interstitial H in amorphous InGaZnO4 of low density (4.75 g/cm³), 168-atom sample no. 8 / r²SCAN + transition-state theory (remark: a learned potential made the glass; not checked against measurements) / ratio of the proton's diffusivity to the deuteron's (at 100 °C): 2.3 / ratio of the proton's diffusivity to the deuteron's (at 200 °C): 1.9 / ratio of the proton's diffusivity to the deuteron's (at 300 °C): 1.7 / ratio of the proton's diffusivity to the deuteron's (at 400 °C): 1.6